- gallium zinc oxide (amorphous, 2 Ga per 1 Zn), O atom (bonded to 4 Ga; to 3 Ga without the defect; 3.19 Å from the defect) at an O vacancy (charge 0; the missing O was bonded to 3 Ga; nearest metals Ga at 1.6 Å, Ga at 1.7 Å, Zn at 3.4 Å, Zn at 3.4 Å and Ga at 3.5 Å): r²SCAN (remark: such values missed their lab check; a learned potential made the glass; includes a lasting rearrangement of the glass) oxygen-17 quadrupolar coupling C_Q -1.79 MHz, quadrupolar asymmetry parameter η_Q 0.86
- gallium zinc oxide (amorphous, 5 Ga per 1 Zn), O atom (bonded to 2 Ga and 1 Zn; 3.07 Å from the defect) at interstitial H (charge -1; as a hydroxyl; nearest metals Zn at 2.5 Å, Ga at 2.5 Å, Ga at 2.6 Å, Ga at 2.6 Å and Ga at 2.8 Å): r²SCAN (remark: such values missed their lab check; a learned potential made the glass; metals trap two of the electrons) oxygen-17 quadrupolar coupling C_Q 4.99 MHz, quadrupolar asymmetry parameter η_Q 0.56
- low-density a-InGaZnO₄ (ρ = 5.24 g/cm³), O atom (bonded to 2 In and 2 Zn; 2.69 Å from the defect) at an O vacancy with one H 2.4 Å away (charge -1; as H on metal; the missing O was bonded to 1 Ga and 2 Zn; the metals nearest to the vacant site are Zn at 1.5 Å, Ga at 1.6 Å, Zn at 1.6 Å, Zn at 3.5 Å and Ga at 3.6 Å): HSE06 on r2SCAN geometries (remark: such values missed their lab check; a learned potential made the glass; metals trap two of the electrons, and in HSE06 such forms are almost never as stable as charge +1) oxygen-17 quadrupolar coupling C_Q -1.60 MHz
- indium zinc oxide (amorphous, 1 In per 3 Zn), O atom (bonded to 1 In and 3 Zn at 2.00 to 2.06 Å), melt-quench model no. 7, without defects: LAK on r2SCAN geometries (remark: such values missed their lab check; a learned potential made the glass) oxygen-17 quadrupolar coupling C_Q 2.42 MHz
- amorphous In-Ga-Zn oxide (In:Ga:Zn = 3:1:2), O atom (bonded to 2 In and 2 Zn; to 3 In and 1 Zn without the defect; 2.53 Å from the defect) at an O vacancy with one H 3.3 Å away (charge -1; as H on metal; the missing O was bonded to 3 In and 1 Zn; the metals nearest to the vacant site are In at 1.7 Å, In at 2.1 Å, In at 2.5 Å, In at 2.7 Å and Zn at 3.7 Å): HSE06 on r2SCAN geometries (remark: such values missed their lab check; a learned potential made the glass; it may ionize in a larger cell; metals trap two of the electrons, and in HSE06 such forms are almost never as stable as charge +1) oxygen-17 quadrupolar coupling C_Q 2.90 MHz
- amorphous phase of In-Ga-Zn-O with 10:1:1 cation stoichiometry, O atom (bonded to 4 In; 3.46 Å from the defect) at an O vacancy (charge +2; the missing O was bonded to 2 In and 1 Zn; nearest metals Zn at 1.9 Å, In at 2.2 Å, In at 2.3 Å, In at 3.2 Å and In at 3.5 Å): LAK on r2SCAN geometries (remark: such values missed their lab check; a learned potential made the glass) oxygen-17 quadrupolar coupling C_Q 1.73 MHz
- amorphous In-Ga-Zn oxide (In:Ga:Zn = 2:3:1), O atom (bonded to 1 In and 2 Ga at 1.81 to 2.16 Å), defect-free, quenched sample 4: r2SCAN with semicore states (remark: such values missed their lab check; a learned potential made the glass) oxygen-17 quadrupolar coupling C_Q 4.17 MHz
- indium gallium oxide (amorphous, 3 In per 1 Ga), O atom (bonded to 3 In and 1 Ga at 1.92 to 2.49 Å), melt-quench model no. 8, without defects: LAK on r2SCAN geometries (remark: such values missed their lab check; a learned potential made the glass) oxygen-17 quadrupolar coupling C_Q 2.51 MHz
- amorphous phase of In-Ga-Zn-O with 1:3:6 cation stoichiometry, O atom (bonded to 4 Zn at 1.93 to 2.06 Å), melt-quench model no. 8, without defects: r2SCAN with semicore states (remark: such values missed their lab check; a learned potential made the glass) oxygen-17 quadrupolar coupling C_Q 1.92 MHz
- amorphous phase of In-Ga-Zn-O with 3:1:1 cation stoichiometry, O atom (bonded to 3 In and 1 Zn; 2.97 Å from the defect) at an O vacancy holding one H (charge +1; as H on metal; the missing O was bonded to 2 In, 1 Ga and 1 Zn; nearest metals Ga at 1.8 Å, Zn at 2.3 Å, In at 2.6 Å, In at 2.9 Å and In at 3.1 Å): LAK on r2SCAN geometries (remark: such values missed their lab check; a learned potential made the glass; the sign means little, as η is near 1) oxygen-17 quadrupolar coupling C_Q 1.25 MHz
- amorphous In-Zn oxide (In:Zn = 1:1), O atom (bonded to 3 In and 1 Zn; 3.16 Å from the defect) at an O vacancy holding one H (charge +1; as H on metal; the missing O was bonded to 3 In; nearest metals In at 1.9 Å, In at 2.3 Å, In at 2.6 Å, Zn at 3.3 Å and Zn at 3.3 Å): LAK on r2SCAN geometries (remark: such values missed their lab check; a learned potential made the glass; includes a lasting rearrangement of the glass) oxygen-17 quadrupolar coupling C_Q 2.58 MHz
- amorphous In-Ga-Zn oxide (In:Ga:Zn = 2:1:2), O atom (bonded to 1 Ga and 3 Zn; 2.81 Å from the defect) at an O vacancy holding one H (charge +1; as H on metal; the missing O was bonded to 1 In, 1 Ga and 1 Zn; nearest metals Ga at 1.9 Å, Zn at 2.2 Å, Zn at 2.7 Å, In at 3.0 Å and Ga at 3.7 Å): LAK on r2SCAN geometries (remark: such values missed their lab check; a learned potential made the glass) oxygen-17 quadrupolar coupling C_Q 3.98 MHz
- amorphous In-Ga-Zn oxide (In:Ga:Zn = 5:1:6), O atom (bonded to 1 In, 1 Ga and 2 Zn; 2.89 Å from the defect) at an O vacancy (charge +2; the missing O was bonded to 2 In and 2 Zn; nearest metals Zn at 2.2 Å, In at 2.2 Å, Zn at 2.6 Å, In at 2.6 Å and Ga at 3.3 Å): r²SCAN (remark: such values missed their lab check; a learned potential made the glass) oxygen-17 quadrupolar coupling C_Q -3.24 MHz, quadrupolar asymmetry parameter η_Q 0.69
- amorphous In₂O₃ (a-In₂O₃), O atom (bonded to 3 In; 3.80 Å from the defect) at an O vacancy (charge +2; the missing O was bonded to 4 In; nearest metals In at 2.2 Å, In at 2.6 Å, In at 2.7 Å, In at 2.8 Å and In at 3.6 Å): LAK on r2SCAN geometries (remark: such values missed their lab check; a learned potential made the glass; includes a lasting rearrangement of the glass; the sign means little, as η is near 1) oxygen-17 quadrupolar coupling C_Q 3.71 MHz
- amorphous phase of In-Ga-Zn-O with 1:3:2 cation stoichiometry, O atom (bonded to 2 Ga and 2 Zn at 1.84 to 2.16 Å), melt-quench model no. 6, without defects: r2SCAN with semicore states (remark: such values missed their lab check; a learned potential made the glass) oxygen-17 quadrupolar coupling C_Q -2.80 MHz
- amorphous Ga₂O₃ (a-Ga₂O₃), O atom (bonded to 3 Ga; 3.19 Å from the defect) at interstitial H (charge +1; as a hydroxyl; nearest metals Ga at 2.4 Å, Ga at 2.4 Å, Ga at 2.5 Å, Ga at 2.5 Å and Ga at 2.6 Å): LAK on r2SCAN geometries (remark: such values missed their lab check; a learned potential made the glass) oxygen-17 quadrupolar coupling C_Q 4.70 MHz
- gallium zinc oxide (amorphous, 1 Ga per 5 Zn), O atom (bonded to 1 Ga and 2 Zn at 1.81 to 1.98 Å), melt-quench model no. 6, without defects: r2SCAN with semicore states (remark: such values missed their lab check; a learned potential made the glass) oxygen-17 quadrupolar coupling C_Q 3.89 MHz
- amorphous Ga-Zn oxide (Ga:Zn = 1:1), O atom (bonded to 1 Ga and 2 Zn; to 2 Ga and 2 Zn without the defect; 3.39 Å from the defect) at an O vacancy (charge +2; the missing O was bonded to 2 Ga and 1 Zn; nearest metals Ga at 2.0 Å, Ga at 2.4 Å, Zn at 2.7 Å, Ga at 3.5 Å and Ga at 3.7 Å): HSE06 on r2SCAN geometries (remark: such values missed their lab check; a learned potential made the glass) oxygen-17 quadrupolar coupling C_Q -5.05 MHz
- amorphous phase of In-Ga-Zn-O with 1:4:1 cation stoichiometry, O atom (bonded to 2 Ga and 1 Zn; 3.32 Å from the defect) at interstitial H (charge -1; as a hydroxyl; nearest metals Ga at 2.4 Å, In at 2.7 Å, Ga at 3.0 Å, Ga at 3.3 Å and Ga at 3.4 Å): LAK on r2SCAN geometries (remark: such values missed their lab check; a learned potential made the glass; metals trap two of the electrons, and in HSE06 such forms are almost never as stable as charge +1; includes a lasting rearrangement of the glass) oxygen-17 quadrupolar coupling C_Q 4.43 MHz
- indium zinc oxide (amorphous, 2 In per 1 Zn), O atom (neighbours In at 2.11 Å (which has 6 O), In at 2.11 Å (4 O), In at 2.12 Å (5 O), In at 2.44 Å (6 O); 2.63 Å from the defect) at interstitial H (charge -1; as H on metal; nearest metals In at 1.8 Å, In at 1.9 Å, In at 3.0 Å, In at 3.4 Å and Zn at 3.7 Å): HSE06 on r2SCAN geometries (remark: such values missed their lab check; a learned potential made the glass; usually not the lowest form at this charge; includes a lasting rearrangement of the glass) oxygen-17 quadrupolar coupling C_Q 3.45 MHz, quadrupolar asymmetry parameter η_Q 0.48
- indium gallium oxide (amorphous, 1 In per 2 Ga), O atom (bonded to 1 In and 2 Ga; 3.29 Å from the defect) at interstitial H (charge -1; as H on metal; nearest metals Ga at 1.7 Å, In at 2.1 Å, Ga at 2.5 Å, Ga at 3.1 Å and Ga at 3.4 Å): r²SCAN (remark: such values missed their lab check; a learned potential made the glass; usually not the lowest form at this charge) oxygen-17 quadrupolar coupling C_Q 2.94 MHz, quadrupolar asymmetry parameter η_Q 0.11
- indium gallium oxide (amorphous, 1 In per 5 Ga), O atom (bonded to 2 In and 2 Ga at 1.91 to 2.41 Å), melt-quench model no. 4, without defects: r2SCAN with semicore states (remark: such values missed their lab check; a learned potential made the glass; the sign means little, as η is near 1) oxygen-17 quadrupolar coupling C_Q -1.87 MHz
- amorphous phase of In-Ga-Zn-O with 1:2:1 cation stoichiometry, O atom (bonded to 3 Ga and 1 Zn; 3.63 Å from the defect) at an O vacancy (charge 0; the missing O was bonded to 2 Ga and 2 Zn; nearest metals Ga at 1.3 Å, Zn at 1.8 Å, Zn at 2.0 Å, Ga at 2.4 Å and Ga at 3.2 Å): r²SCAN (remark: such values missed their lab check; a learned potential made the glass; includes a lasting rearrangement of the glass) oxygen-17 quadrupolar coupling C_Q 3.46 MHz, quadrupolar asymmetry parameter η_Q 0.53
- indium zinc oxide (amorphous, 1 In per 5 Zn), O atom (bonded to 4 Zn; 3.30 Å from the defect) at interstitial H (charge +1; as a hydroxyl; nearest metals Zn at 2.3 Å, Zn at 2.4 Å, Zn at 2.6 Å, Zn at 2.7 Å and Zn at 2.8 Å): LAK on r2SCAN geometries (remark: such values missed their lab check; a learned potential made the glass; includes a lasting rearrangement of the glass) oxygen-17 quadrupolar coupling C_Q -2.15 MHz
- amorphous In-Ga-Zn oxide (In:Ga:Zn = 5:1:3), O atom (bonded to 3 In and 1 Zn at 1.99 to 2.35 Å), defect-free, quenched sample 6: LAK on r2SCAN geometries (remark: such values missed their lab check; a learned potential made the glass) oxygen-17 quadrupolar coupling C_Q 2.80 MHz
- indium gallium oxide (amorphous, 2 In per 1 Ga), O atom (bonded to 3 Ga at 1.83 to 2.22 Å), melt-quench model no. 6, without defects: LAK on r2SCAN geometries (remark: such values missed their lab check; a learned potential made the glass) oxygen-17 quadrupolar coupling C_Q 4.87 MHz
- amorphous phase of In-Ga-Zn-O with 1:1:2 cation stoichiometry, O atom (bonded to 2 In and 2 Zn; 3.06 Å from the defect) at interstitial H (charge -1; as H on metal; nearest metals Zn at 1.6 Å, Zn at 1.9 Å, Ga at 2.5 Å, Zn at 2.6 Å and Ga at 3.0 Å): LAK on r2SCAN geometries (remark: such values missed their lab check; a learned potential made the glass; usually not the lowest form at this charge; the sign means little, as η is near 1) oxygen-17 quadrupolar coupling C_Q -2.85 MHz
- amorphous In-Ga-Zn oxide (In:Ga:Zn = 4:1:1), O atom (neighbours In at 2.03 Å (which has 5 O), In at 2.12 Å (5 O), In at 2.16 Å (5 O); 2.71 Å from the defect) at an O vacancy holding one H (charge +1; as H on metal; the missing O was bonded to 3 In; nearest metals In at 2.1 Å, In at 2.3 Å, In at 2.5 Å, In at 3.1 Å and In at 3.2 Å): LAK on r2SCAN geometries (remark: such values missed their lab check; a learned potential made the glass) oxygen-17 quadrupolar coupling C_Q 4.84 MHz, quadrupolar asymmetry parameter η_Q 0.47
- amorphous In-Ga oxide (In:Ga = 1:1), O atom (bonded to 2 In and 2 Ga at 1.89 to 2.30 Å), defect-free, quenched sample 6: LAK on r2SCAN geometries (remark: such values missed their lab check; a learned potential made the glass) oxygen-17 quadrupolar coupling C_Q -3.20 MHz
- indium zinc oxide (amorphous, 1 In per 2 Zn), O atom (bonded to 2 In and 2 Zn at 1.99 to 2.34 Å), melt-quench model no. 7, without defects: LAK on r2SCAN geometries (remark: such values missed their lab check; a learned potential made the glass) oxygen-17 quadrupolar coupling C_Q 3.39 MHz
- gallium zinc oxide (amorphous, 1 Ga per 2 Zn), O atom (bonded to 1 Ga and 3 Zn at 1.84 to 2.28 Å), melt-quench model no. 3, without defects: LAK on r2SCAN geometries (remark: such values missed their lab check; a learned potential made the glass) oxygen-17 quadrupolar coupling C_Q 2.19 MHz
- amorphous phase of In-Ga-Zn-O with 2:1:1 cation stoichiometry, O atom (bonded to 3 In and 1 Ga; 2.90 Å from the defect) at an O vacancy with one H 3.4 Å away (charge -1; as H on metal; the missing O was bonded to 3 In and 1 Zn; the metals nearest to the vacant site are Ga at 1.6 Å, In at 1.7 Å, In at 2.4 Å, Zn at 3.0 Å and In at 3.6 Å): HSE06 on r2SCAN geometries (remark: such values missed their lab check; a learned potential made the glass; metals trap two of the electrons, and in HSE06 such forms are almost never as stable as charge +1) oxygen-17 quadrupolar coupling C_Q 2.60 MHz